{"formula": "Ag1 Cu2 S1 Se3 Ta1", "sg": "Cm", "xc": "AM05", "remark": "doubtful: it includes the strain energy of another functional's geometry", "mixing enthalpy with respect to R3m Ag3TaSSe3 and R3m Cu3TaSSe3 [meV/atom]": -7.130}